Relaxed structures from a DFT study of the aqueous cleavage of the Si-N bond of SiF3-NHSiH3 (a cluster model of silicon nitride) by H3PO4 with H3O⁺; 3 further explicit waters, its parts already together

They can include metastable forms and fragments. Learned potentials proposed many of the starting structures.

The products' complex (3 F, 16 H, 1 N, 8 O, 1 P and 2 Si atoms, charge +1, singlet), relaxed in B3LYP-D4 in a continuum of water:
31
pbc="F F F"
F -2.44 1.494 0.66
Si -1.114 2.251 0.265
F -0.844 3.416 1.295
F -1.386 2.935 -1.135
N -2.153 -1.574 -0.714
Si -0.917 -1.595 -2.072
O 1.982 1.115 1.83
P 1.675 1.006 0.39
O 1.97 -0.363 -0.282
O 2.374 2.081 -0.482
O 0.099 1.22 0.137
O -0.51 0.875 3.051
O -1.061 -1.514 1.776
O 1.65 2.137 -2.937
O 1.48 -2.515 1.057
H -2.85 -0.825 -0.827
H 0.137 -2.52 -1.624
H -1.645 -2.089 -3.256
H -0.463 -0.205 -2.228
H 0.444 0.982 2.846
H 2.149 -2.735 1.727
H 2.103 2.117 -1.475
H 1.788 -1.208 0.257
H -2.691 -2.452 -0.676
H -0.574 0.895 4.017
H 1.004 1.425 -3.079
H -0.904 -0.66 2.245
H 1.168 2.955 -3.141
H -1.718 -1.46 0.259
H 1.417 -3.297 0.484
H -0.169 -1.894 1.635
